First-principles data

When the gas-phase reaction between VOCl₃ and SiH₂ yielding the insertion product VO(SiH₂Cl)Cl₂ is calculated with transition-state theory with Eckart tunneling on PBE0-D3(BJ)//ωB97X-D3(BJ) (remark: the same calculation in ωB97M-V missed its lab check on rates; overstated, as the saddle lies below the reactants; may be far slower at low pressure), the log10 rate constant (cm3 molecule-1 s-1, 100 °C, high-P limit) is -9.4, the log10 rate constant (cm3 molecule-1 s-1, 200 °C, high-P limit) is -9.6, the log10 rate constant (cm3 molecule-1 s-1, 300 °C, high-P limit) is -10.1 and the log10 rate constant (cm3 molecule-1 s-1, 400 °C, high-P limit) is -10.4.
We ran transition-state theory with Eckart tunneling on ωB97M-V//ωB97X-D3(BJ) on the gas-phase oxygen transfer Ru(tmm)(CO)2 + N2O → RuO(tmm)(CO)2 + N2 (tmm: trimethylenemethane) (remark: this method missed its lab check on rates; needs a change of spin, so may be far slower) and found that its log10 of the high-pressure-limit rate constant (cm³ molecule⁻¹ s⁻¹) for the singlet pathway at 100 °C is -29.2, its log10 of the high-pressure-limit rate constant (cm³ molecule⁻¹ s⁻¹) for the singlet pathway at 200 °C is -25.7, its log10 of the high-pressure-limit rate constant (cm³ molecule⁻¹ s⁻¹) for the singlet pathway at 300 °C is -23.4 and its log10 of the high-pressure-limit rate constant (cm³ molecule⁻¹ s⁻¹) for the singlet pathway at 400 °C is -21.8.
When the gas-phase protolysis MoH2Cp2 + N2H4 → MoH(NH2NH)Cp2 + H2 is calculated with transition-state theory with Eckart tunneling on PBE0-D3(BJ)//ωB97X-D3(BJ) (remark: the same calculation in ωB97M-V missed its lab check on rates; one step's saddle wasn't found in DFT), the log10 rate constant (cm3 molecule-1 s-1, 100 °C, high-P limit) is -50.4, the log10 rate constant (cm3 molecule-1 s-1, 200 °C, high-P limit) is -42.8, the log10 rate constant (cm3 molecule-1 s-1, 300 °C, high-P limit) is -37.8 and the log10 rate constant (cm3 molecule-1 s-1, 400 °C, high-P limit) is -34.3.
When the gas-phase reaction Si(OCH3)3(CH2CH2CH3) + cyclo[NHSiH2NHSiH2] → Si(OCH3)2(CH2CH2CH3)(cyclo[NSiH2NHSiH2]) + CH3OH (second reactant: a molecular model of a silazane ring of two Si; surface modeled: silicon nitride) is calculated with transition-state theory with Eckart tunneling on PW6B95-D3(BJ)//ωB97X-D3(BJ) (remark: not checked against measurements; a structure keeps a stray imaginary mode), the log10 rate constant (cm3 molecule-1 s-1, 100 °C, high-P limit) is -32.6, the log10 rate constant (cm3 molecule-1 s-1, 200 °C, high-P limit) is -29.2, the log10 rate constant (cm3 molecule-1 s-1, 300 °C, high-P limit) is -27.0 and the log10 rate constant (cm3 molecule-1 s-1, 400 °C, high-P limit) is -25.3.
When the gas-phase reaction Ru(EtCp)2 + Si(OH)(NH2)3 → Ru(OSi(NH2)3)(EtCp) + EtCpH (second reactant: a molecular model of a silanol on nitride; surface modeled: silicon nitride; EtCpH: 1-ethylcyclopentadiene) is calculated with transition-state theory with Eckart tunneling on ωB97M-V//ωB97X-D3(BJ) (remark: not checked against measurements; another of the model's groups binds in the highest saddle, which may lie too low; part of the path wasn't followed, so the barrier may be higher), the log10 rate constant (cm3 molecule-1 s-1, 100 °C, high-P limit) is -40.1, the log10 rate constant (cm3 molecule-1 s-1, 200 °C, high-P limit) is -35.1, the log10 rate constant (cm3 molecule-1 s-1, 300 °C, high-P limit) is -31.8 and the log10 rate constant (cm3 molecule-1 s-1, 400 °C, high-P limit) is -29.5.
When the gas-phase reaction Si(CH3)3(NHSi(CH3)3) + SiH(NH2)3 → SiH(CH3)3 + Si(CH3)3(NHSi(NH2)3) (second reactant: a molecular model of a hydride on nitride; surface modeled: silicon nitride) is calculated with transition-state theory with Eckart tunneling on ωB97M-V//ωB97X-D3(BJ) (remark: not checked against measurements), the log10 rate constant (cm3 molecule-1 s-1, 100 °C, high-P limit) is -36.3, the log10 rate constant (cm3 molecule-1 s-1, 200 °C, high-P limit) is -32.3, the log10 rate constant (cm3 molecule-1 s-1, 300 °C, high-P limit) is -29.7 and the log10 rate constant (cm3 molecule-1 s-1, 400 °C, high-P limit) is -27.9.
When the gas-phase reaction HF + cyclo[NHSiH2NHSiH2] → NH2SiH2NHSiH2F (second reactant: a molecular model of a silazane ring of two Si; surface modeled: silicon nitride) is calculated with transition-state theory with Eckart tunneling on PW6B95-D3(BJ)//ωB97X-D3(BJ) (remark: not checked against measurements; a structure keeps a stray imaginary mode), the log10 rate constant (cm3 molecule-1 s-1, 100 °C, high-P limit) is -18.1, the log10 rate constant (cm3 molecule-1 s-1, 200 °C, high-P limit) is -17.1, the log10 rate constant (cm3 molecule-1 s-1, 300 °C, high-P limit) is -16.4 and the log10 rate constant (cm3 molecule-1 s-1, 400 °C, high-P limit) is -15.8.
When the reaction SiH₃N(CH₃)₂(g) + SiH₄(g) → Si₂H₆(g) + HN(CH₃)₂(g) is calculated with transition-state theory with Eckart tunneling on PBE0-D3(BJ)//ωB97X-D3(BJ) (remark: not checked against measurements), the log10 rate constant (cm3 molecule-1 s-1, 100 °C, high-P limit) is -34.4, the log10 rate constant (cm3 molecule-1 s-1, 200 °C, high-P limit) is -29.8, the log10 rate constant (cm3 molecule-1 s-1, 300 °C, high-P limit) is -26.7 and the log10 rate constant (cm3 molecule-1 s-1, 400 °C, high-P limit) is -24.6.
When the gas-phase ligand-exchange reaction RuCl₄ + BH₃ → RuHCl₃ + BH₂Cl is calculated with transition-state theory with Eckart tunneling on PBE0-D3(BJ)//ωB97X-D3(BJ) (remark: not checked against measurements; in ωB97M-V at 300 °C it's limited by collisions, so only an upper bound; a ground state's spin is unsure; overstated, as the saddle lies below the reactants), the log10 rate constant (cm3 molecule-1 s-1, 100 °C, high-P limit) is -9.2, the log10 rate constant (cm3 molecule-1 s-1, 200 °C, high-P limit) is -9.2, the log10 rate constant (cm3 molecule-1 s-1, 300 °C, high-P limit) is -9.1 and the log10 rate constant (cm3 molecule-1 s-1, 400 °C, high-P limit) is -9.1.
We ran transition-state theory with Eckart tunneling on ωB97M-V//ωB97X-D3(BJ) on the gas-phase ligand exchange Si(CH3)3(N(CH3)2) + AlCl3 → SiCl(CH3)3 + Al(N(CH3)2)Cl2 (remark: not checked against measurements; overstated, as the saddle lies below the reactants; the pair may be trapped as a complex) and found that its log10 rate constant (cm3 molecule-1 s-1, 100 °C, high-P limit) is -15.2, its log10 rate constant (cm3 molecule-1 s-1, 200 °C, high-P limit) is -15.4, its log10 rate constant (cm3 molecule-1 s-1, 300 °C, high-P limit) is -15.6 and its log10 rate constant (cm3 molecule-1 s-1, 400 °C, high-P limit) is -15.7.
When the homogeneous gas-phase protolytic reaction between SiH₄ and HCl producing SiH₃Cl and H₂ is calculated with transition-state theory with Eckart tunneling on PW6B95-D3(BJ)//ωB97X-D3(BJ) (remark: the same calculation in ωB97M-V missed its lab check on rates), the log10 rate constant (cm3 molecule-1 s-1, 100 °C, high-P limit) is -32.7, the log10 rate constant (cm3 molecule-1 s-1, 200 °C, high-P limit) is -28.3, the log10 rate constant (cm3 molecule-1 s-1, 300 °C, high-P limit) is -25.4 and the log10 rate constant (cm3 molecule-1 s-1, 400 °C, high-P limit) is -23.3.
When the gas-phase abstraction Ru(cymene)(chd) + H → Ru(cyclo[CH2CHCHCHCHCH])(cymene) + H2 (chd: 1,3-cyclohexadiene, cymene: p-cymene) is calculated with transition-state theory with Eckart tunneling on r2SCAN-D4//ωB97X-D3(BJ) (remark: not checked against measurements), the log10 rate constant (cm3 molecule-1 s-1, 100 °C, high-P limit) is -9.3, the log10 rate constant (cm3 molecule-1 s-1, 200 °C, high-P limit) is -9.6, the log10 rate constant (cm3 molecule-1 s-1, 300 °C, high-P limit) is -9.7 and the log10 rate constant (cm3 molecule-1 s-1, 400 °C, high-P limit) is -9.8.